compound & theory & result \\
\hline
the gas-phase reaction Rh(allyl)(C2H4)2 + NH3 → Rh(NH2)(C2H4)2 + propene & PBE0-D3(BJ) & absolute value of the TS imaginary frequency 1090 cm⁻¹; r‡(N···H), breaking 1.438 angstrom; r‡(Rh···C), breaking 3.480 angstrom; TS C-H bond distance (bond being made) 1.284 angstrom; TS Rh-N bond distance (bond being made) 2.039 angstrom \\
gas-phase reaction PH2(NCO) → PH + HNCO & PBE0-D3(BJ) & absolute value of the TS imaginary frequency 663 cm⁻¹; r‡(P···H), breaking 1.817 angstrom; r‡(P···N), breaking 1.913 angstrom; TS N-H bond distance (bond being made) 1.107 angstrom \\